Calculated properties

[r²SCAN] orthorhombic Sn2Ag4Y3Si2 in Immm: bare intraband plasma frequency ħω_p = 2.92 eV, lowest principal unscreened plasma frequency = 1.97 eV, lowest plasmon frequency = 13.18 eV, total solar absorptance of an opaque surface = 49 %, T_lum (film thickness 10 nm) = 23 %, width of the energy range where the principal components of Re ε differ in sign = 0.00 eV
[r²SCAN] tetragonal CoMn2Ge in P4/mmm: bare intraband plasma frequency ħω_p = 5.04 eV, lowest principal unscreened plasma frequency = 4.81 eV, lowest plasmon frequency = 17.67 eV, total solar absorptance of an opaque surface = 44 %, T_lum (film thickness 10 nm) = 28 %, width of the energy range where the principal components of Re ε differ in sign = 0.00 eV